DFT results

Compound, Space group, Case, observed, Method, Remark, Result
V_O–H complex near the a-Hf0.5Zr0.5O2/a-SiO2 interface, -, 0.3 Å into the a-Hf0.5Zr0.5O2 from interface 1, -, TASK, one site in one model; a metastable level in HSE06; the passivant doesn't stay bonded at the defect; includes a wider rearrangement of the stack; the same calculation in HSE06 missed its lab check, +3/+2 CTL referenced to the VBM of amorphous Hf0.5Zr0.5O2 4.60 eV
diamond (carbon), -, "substitutional Co impurity (CoC), N↑ − N↓ equivalent to 2 μB at q = -1 and 3 μB at q = -2", -, DD-r²SCAN, -, (-/2-) defect level above the top of the valence band 4.60 eV; (-/2-) defect level below the bottom of the conduction band 0.98 eV
reaction Cu(CH3CH(CH2)CH3)* → Cu(CH3C(CH2)CH3)* + H* on Al/Cu-terminated θ-CuAl2(101), -, -, -, rev-vdW-DF2, this method missed its lab check; a bond is so stretched that an adsorbate may be little more than its pieces, activation energy (Ea) relative to the adsorbed reactant state 0.82 eV
cubic indium sesquioxide, -, "N-Zn pair (NO–ZnIn), charge +1, spin 1/2, on the In site with 6 O at a mean 2.19 Å, about C1 symmetry, nucleus: Zn with 5 O at 2.02 to 2.15 Å, part of the defect, 2.34 Å from the atom with the most spin", -, r²SCAN on HSE06 geometries, the isotropic part lacks core polarization, a_iso(⁶⁷Zn) -23.3 MHz; Zn-67 anisotropic HFCC A_dip (A∥ = A_iso + 2A_dip) -2.39 MHz
germanium, -, "C-S pair (CGe–SGe), at the measured lattice, charge +1, spin 1/2, about C3v symmetry, nucleus: Ge with 4 Ge at 2.44 to 2.46 Å, 3.52 Å from the atom with the most spin, mean of 3 alike", -, PBEsol on HSE06 geometries, -, net spin within the atom's Voronoi cell 0.031 electrons
α-Ga2O3, R-3c, "C on O's site, charge -1, 1 unpaired electron, no free-carrier scattering, 1e20 defects/cm³, averaged over directions", -, PBEsol (partly with r²SCAN force constants) + T-matrix and Boltzmann transport, the same calculation in r2SCAN missed its lab check on dopants that give free carriers; the defect's scattering is probably a little low; leaves out scattering by the defect's spin or reorientation; the change in the bonds probably reaches beyond the atoms calculated, phonon thermal conductivity at room temperature with defect-induced force-constant changes but no mass difference 14.4 W/(m·K)
cadmium(II) telluride, -, "vacancy on the Te sublattice (VTe), N↑ − N↓ equivalent to 1 μB at q = +1 and 0 μB at q = 0", -, HSE06, one charge is never the lowest (negative U), mass-weighted structural difference ΔQ = (Σ mi ΔR_i²)^½ between charge states +1 and 0 18.52 amu^½ Å; maximum atomic displacement between charge states +1 and 0 1.42 Å
GaSb, F-43m, under a constant hydrostatic tension of 2 GPa, "GaSb (cubic, F-43m) at ambient pressure: a = 6.094 Å (298 K)", r2SCAN, -, unit cell dimension a 6.221 Å